{"formula": "rhombohedral KLiTlSb", "sg": "R3m, no. 160", "xc": "GGA-PBEsol", "lowest optical phonon at the zone centre (negative if imaginary) [cm⁻¹]": 75.42}
{"formula": "tetragonal Au₅AgZn₄", "sg": "P4/mmm, no. 123", "xc": "GGA-PBEsol", "lowest optical phonon at the zone centre (negative if imaginary) [cm⁻¹]": 36.62}
{"formula": "cubic YAgCuIn", "sg": "F4̄3m, no. 216", "xc": "GGA-PBEsol", "lowest optical phonon at the zone centre (negative if imaginary) [cm⁻¹]": 96.17}
{"formula": "Ti3TaIn2", "sg": "P4/mmm", "xc": "GGA-PBEsol", "lowest optical phonon at the zone centre (negative if imaginary) [cm⁻¹]": 95.10}
{"formula": "monoclinic Y₅Fe₂", "sg": "C2/c, no. 15", "xc": "MACE-MPA-0 (machine-learned potential)", "lowest optical phonon at the zone centre (negative if imaginary) [cm⁻¹]": 62.13}
{"formula": "Y3Ge2", "sg": "P4/mbm", "xc": "GGA-PBEsol", "lowest optical phonon at the zone centre (negative if imaginary) [cm⁻¹]": 92.53}
{"formula": "rhombohedral Ta₂W₂Mo", "sg": "R3̄m, no. 166", "xc": "EAM (force field)", "lowest optical phonon at the zone centre (negative if imaginary) [cm⁻¹]": 127.1}
{"formula": "cubic IrRhZnSi", "sg": "F4̄3m, no. 216", "xc": "PET-MAD-S 1.6 (machine-learned potential)", "lowest optical phonon at the zone centre (negative if imaginary) [cm⁻¹]": 171.1}
{"formula": "tetragonal YZrBi", "sg": "I4/mmm, no. 139", "xc": "SevenNet-0 (machine-learned potential)", "lowest optical phonon at the zone centre (negative if imaginary) [cm⁻¹]": 45.75}
{"formula": "tetragonal Ti₃WCo₂", "sg": "P4/mmm, no. 123", "xc": "SevenNet-0 (machine-learned potential)", "lowest optical phonon at the zone centre (negative if imaginary) [cm⁻¹]": 61.59}
{"formula": "tetragonal Cr₄Ru", "sg": "I4/m, no. 87", "xc": "GGA-PBEsol", "lowest optical phonon at the zone centre (negative if imaginary) [cm⁻¹]": 158.5}
{"formula": "hexagonal Sc₃Cu₄Si₂", "sg": "P6̄2m, no. 189", "xc": "MACE-MPA-0 (machine-learned potential)", "lowest optical phonon at the zone centre (negative if imaginary) [cm⁻¹]": 115.9}
{"formula": "ZrSbSe", "sg": "Immm", "xc": "PET-OMAD-S (machine-learned potential)", "lowest optical phonon at the zone centre (negative if imaginary) [cm⁻¹]": 67.64}
{"formula": "tetragonal TiTaSn", "sg": "I4/mmm, no. 139", "xc": "rVV10", "lowest optical phonon at the zone centre (negative if imaginary) [cm⁻¹]": 80.28}
{"formula": "tetragonal Ru₂CoCuAl₄", "sg": "P4mm, no. 99", "xc": "GGA-PBEsol", "lowest optical phonon at the zone centre (negative if imaginary) [cm⁻¹]": 106.4}
{"formula": "hexagonal Hf₄BiAsP₂", "sg": "P6̄m2, no. 187", "xc": "MACE-MPA-0 (machine-learned potential)", "lowest optical phonon at the zone centre (negative if imaginary) [cm⁻¹]": 65.22}
{"formula": "Pt8Ni", "sg": "I4/mmm", "xc": "GGA-PBEsol", "lowest optical phonon at the zone centre (negative if imaginary) [cm⁻¹]": 96.26}
{"formula": "rhombohedral MgNi₆Ga₈", "sg": "R3̄, no. 148", "xc": "GGA-PBEsol", "lowest optical phonon at the zone centre (negative if imaginary) [cm⁻¹]": 84.98}
{"formula": "tetragonal CaLa₄Au₅", "sg": "P4/mmm, no. 123", "xc": "GGA-PBEsol", "lowest optical phonon at the zone centre (negative if imaginary) [cm⁻¹]": 23.72}
{"formula": "Sn5SSe4", "sg": "C2/m", "xc": "PET-MAD-S 1.6 (machine-learned potential)", "lowest optical phonon at the zone centre (negative if imaginary) [cm⁻¹]": -45.02}
{"formula": "HfTiZnGa", "sg": "I-4m2", "xc": "PET-OMAD-S (machine-learned potential)", "lowest optical phonon at the zone centre (negative if imaginary) [cm⁻¹]": 151.4}
{"formula": "TiP2S6", "sg": "R3", "xc": "rVV10", "lowest optical phonon at the zone centre (negative if imaginary) [cm⁻¹]": 108.9}
{"formula": "MgPd5Ag4", "sg": "P4/mmm", "xc": "EAM (force field)", "remark": "doubtful: it relaxed to a cell whose proportions differ from the given one's by over 8%", "lowest optical phonon at the zone centre (negative if imaginary) [cm⁻¹]": 49.40}
{"formula": "InGeO3", "sg": "P-31m", "xc": "SevenNet-0 (machine-learned potential)", "lowest optical phonon at the zone centre (negative if imaginary) [cm⁻¹]": 72.98}